Computed values

Compound; Symmetry; Functional; Hole mass (harmonic mean over directions) [m_e]
monoclinic Ag2GeS3; Cc, No. 9; r²SCAN+rVV10; 0.376